First-principles data

Neutral v(Se) in InGaSeTe in P-6m2, hexagonal (32-atom cell) was studied in PBE+D3(BJ), where its mean outward displacement of first-shell atoms from the defect site equals 0.797 Å and its greatest distance moved by any host atom equals 0.821 Å. Within DFT (r2SCAN), neutral O(i) in Zn4SnSiO8 in I-4, tetragonal (28-atom cell, from the pure elements) (remark: doubtful: it includes the strain energy of another functional's geometry) is found to have a formation energy E_f of 1.77 eV. Within rev-vdW-DF2, a sheet of SnPtSe4 (tin platinum selenide) in P2_1/m, monoclinic (1 layer) is found to have an average nearest-neighbor distance of 2.584 Å, a thickness excluding van der Waals radii of 3.257 Å, a cell length a of 3.784 Å and a b-axis lattice constant of 13.01 Å. A (100) slab of RuB2 (ruthenium boride) in Pmmn, orthorhombic (4.3 Å film) was studied in optB88-vdW (remark: doubtful: it includes the strain energy of another functional's geometry), where its γ_surf equals 2.91 J/m2.